Simulation summary

[r2SCAN] (100) cubic Tb4GaS3 surface in Pm-3m, no. 221: adsorption energy of H by r2SCAN = -0.29 eV, adsorption energy of NH2 by r2SCAN = -0.80 eV, adsorption energy of H less that of NH2 by r2SCAN = 0.51 eV
[r2SCAN] Ce3Ag4Sn4 in Immm, (121) surface: adsorption energy of H by r2SCAN = -0.17 eV, adsorption energy of Cl by r2SCAN = -2.16 eV, adsorption energy of H less that of Cl by r2SCAN = 1.98 eV
[r2SCAN] AgBi3 in Imm2, (010) surface: adsorption energy of H by r2SCAN = 0.56 eV
[r2SCAN] (001) orthorhombic LiCu2O2 surface in Pnma, no. 62: adsorption energy of H by r2SCAN = 0.36 eV
[r2SCAN] (001) orthorhombic NaCu2O2 surface in Pnma, no. 62: adsorption energy of H by r2SCAN = 0.42 eV, adsorption energy of S by r2SCAN = 1.60 eV, adsorption energy of H less that of S by r2SCAN = -1.18 eV
[r2SCAN] orthorhombic Ti2Pt3 in Cmcm, no. 63: adsorption energy of H by r2SCAN = -0.53 eV, adsorption energy of S by r2SCAN = -2.574 eV, adsorption energy of H less that of S by r2SCAN = 2.04 eV
[r2SCAN] (131) orthorhombic BaNiAs2 surface in Cmcm, no. 63, slab: large: adsorption energy of H by r2SCAN = -0.197 eV
[r2SCAN] VW2MnB4 in Pmm2, (001) surface, slab: large: adsorption energy of H by r2SCAN = -0.07 eV, adsorption energy of N by r2SCAN = -1.06 eV, adsorption energy of H less that of N by r2SCAN = 0.988 eV
[r2SCAN] (101) tetragonal Zr2Cu2In surface in P4_2/mnm, no. 136: adsorption energy of H by r2SCAN = -0.931 eV
[r2SCAN] Zr2AuIn in P4/mmm, (102) surface: adsorption energy of H by r2SCAN = -0.854 eV
[r2SCAN] NbSi in Pnma, (210) surface, slab: large: adsorption energy of H by r2SCAN = 0.035 eV
[r2SCAN] (10-12) trigonal YHf2N3 surface in P-3m1, no. 164: adsorption energy of H by r2SCAN = -0.66 eV, adsorption energy of N by r2SCAN = 0.25 eV, adsorption energy of H less that of N by r2SCAN = -0.916 eV
[r2SCAN] (131) monoclinic ZrV5C6 surface in C2/m, no. 12: adsorption energy of H by r2SCAN = -0.28 eV, adsorption energy of Cl by r2SCAN = -1.56 eV, adsorption energy of H less that of Cl by r2SCAN = 1.28 eV
[r2SCAN] Ti2AlSi3 in Amm2, (001) surface: adsorption energy of H by r2SCAN = 0.23 eV
[r2SCAN] tetragonal Hf4ZrC5 in I4/m, no. 87: adsorption energy of H by r2SCAN = -0.53 eV
[r2SCAN] CsCl-type SmRh: adsorption energy of H by r2SCAN = -0.97 eV, adsorption energy of S by r2SCAN = -2.684 eV, adsorption energy of H less that of S by r2SCAN = 1.72 eV
[r2SCAN] (001) orthorhombic SrCaSn2 surface in Pmma, no. 51, slab: large: adsorption energy of H by r2SCAN = -0.001 eV, adsorption energy of CO by r2SCAN = -0.78 eV, adsorption energy of H less that of CO by r2SCAN = 0.78 eV
[r2SCAN] (100) cubic Cu3TiS4 surface in P-43m, no. 215: adsorption energy of H by r2SCAN = -0.41 eV
[r2SCAN] Co3CuN in Pm-3m, (100) surface: adsorption energy of H by r2SCAN = -0.89 eV, adsorption energy of S by r2SCAN = -2.855 eV, adsorption energy of H less that of S by r2SCAN = 1.97 eV
[r2SCAN] (100) cubic Zr6ZnGa surface in Fm-3m, no. 225, slab: large: adsorption energy of H by r2SCAN = -1.26 eV, adsorption energy of O by r2SCAN = -3.79 eV, adsorption energy of H less that of O by r2SCAN = 2.54 eV
[r2SCAN] (100) monoclinic ZrTi4N surface in C2/c, no. 15: adsorption energy of H by r2SCAN = -1.29 eV, adsorption energy of OH by r2SCAN = -2.82 eV, adsorption energy of H less that of OH by r2SCAN = 1.53 eV
[r2SCAN] (010) orthorhombic Ti2TaC3 surface in Pnma, no. 62: adsorption energy of H by r2SCAN = -0.16 eV, adsorption energy of OH by r2SCAN = -0.399 eV, adsorption energy of H less that of OH by r2SCAN = 0.24 eV
[r2SCAN] (100) monoclinic RhBiSb surface in P2_1/c, no. 14: adsorption energy of H by r2SCAN = -0.17 eV, adsorption energy of S by r2SCAN = -0.21 eV, adsorption energy of H less that of S by r2SCAN = 0.04 eV
[r2SCAN] (211) tetragonal MgNi4As2 surface in P4_2/mnm, no. 136, slab: large: adsorption energy of H by r2SCAN = -0.67 eV, adsorption energy of CH3 by r2SCAN = 0.39 eV, adsorption energy of H less that of CH3 by r2SCAN = -1.07 eV